Calculated properties

GdRu4Sn4Sb2 [I-42m] | r2SCAN | shear modulus 65 GPa | Young's modulus 167 GPa
Zn2Sn2Sb3P [C2], (20-1) surface | r2SCAN | surface energy 0.59 J/m2
Cu16Zn7MnSn8S32 [I-4] | r2SCAN | density 4.57 g/cm³ | energy above competing phases 3 meV/atom | cohesive energy 3.65 eV/atom
CsSrP [Pnma] | r2SCAN | density 3.92 g/cm³ | energy above competing phases 30 meV/atom | cohesive energy 2.84 eV/atom
LaMgH5 [Cmcm], (111) surface | G0W0 from r2SCAN, with the vacuum from r2SCAN | electron affinity by G0W0 2.62 eV | ionisation energy by G0W0 at the most stable face 5.68 eV
Sc2Si [I4/mcm] | r2SCAN | volume 20.3 Å³/atom
BaTi(AsO4)2 [C2/m] | HSE06 | calculated least direct gap 4.46 eV | calculated band gap with spin-orbit coupling 4.44 eV | density 4.27 g/cm³ | energy above competing phases -26 meV/atom
Sc3VO [P4/mmm] | r2SCAN | magnetic moment 0.00 μB/atom
TlTa63N64 [Fm-3m], no spin | r2SCAN | volume 10.8 Å³/atom
Zr2Ir6B [Fm-3m] | r2SCAN | shear modulus 154 GPa | Young's modulus 392 GPa
zavaritskite (BiOF) [P4/nmm] | r2SCAN | elongation of the equilibrium shape 1 | flatness of the equilibrium shape 2.46 | share of the equilibrium shape on its main form of face 54 % | mean surface energy of the equilibrium shape 0.39 J/m² | formation energy of a 5 nm particle -1.891 eV per atom | sphericity of the equilibrium shape 0.80
Sc16OsW15N48 [P1] | r2SCAN | magnetic moment 0.00 μB/atom
Sr2PdSn6(001) [Cmce] | PBEsol | surface energy 0.78 J/m2
ThTa2O7 [C2/m] | r2SCAN | calculated band gap 3.22 eV
V [Pm-3n], no spin | r2SCAN | density 6.26 g/cm³ | cohesive energy 4.63 eV/atom | states at Fermi level 0.853 per eV per atom [experiment: V (Im-3m): cohesive energy = 5.3 eV per atom (0 K); V (bcc, Im-3m): density = 6.11 g/cm³]
CaLaPd [Cmcm] | r2SCAN+rVV10 | calculated band gap 0.00 eV
cubic double perovskite Pb2LuTaO6 | HSE06 | calculated band gap 3.48 eV
CdSnGeAsP [P1] | r2SCAN | magnetic moment 0.00 μB/atom
PrMg2Cu9 [P63/mmc] | r2SCAN | volume 14.6 Å³/atom
ordered W0.875Mo0.125 [Im-3m], point defect B_{i} | r2SCAN | binding energy of one added B atom -2.10 eV | volume that one added B atom takes up 9.8 Å³ | change of the cell's net moment with one B atom added 0.00 μB
GdNi2Zn3(11-20) [P6/mmm] | r2SCAN | surface energy 1.47 J/m2
ordered BeSnAs1.5P0.5 [C2] | HSE06 | calculated least direct gap 1.54 eV | calculated band gap with spin-orbit coupling 1.26 eV
Y3BCl3 [I4132] | r2SCAN | bulk modulus 47 GPa
HfSnTe4 [Cmc21] | rev-vdW-DF2 | formation energy -0.47 eV/atom
LiBaSb(11-24) [P63/mmc] | r2SCAN | surface energy 0.60 J/m2
melilite-type Sr2MnGe2OS6 | r2SCAN | formation energy -1.47 eV/atom
betaII-Li3VO4 | r2SCAN | density 2.69 g/cm³ | energy above competing phases -154 meV/atom | cohesive energy 5.15 eV/atom
Sc3AlN2 [P63/mmc], (20-21) surface | r2SCAN+rVV10 | surface energy 1.71 J/m2
Hf3GeO8 [I-42m] | r2SCAN+rVV10 | volume 10.7 Å³/atom
Sr3Hg3Sn2 [Cmcm] | r2SCAN | formation energy -0.62 eV/atom
HfV3O9 [P21/c], element: O | r2SCAN+U | energy of a vacancy of O in a face 2.98 eV
Hg3Cd8NbSe12 [P1] | r2SCAN+rVV10 | largest atomic moment 1.21 μB | magnetisation 0.00 T | size of the spin polarisation at Fermi level 0.00 % | lead of parallel spins over the best other order -5 meV per magnetic atom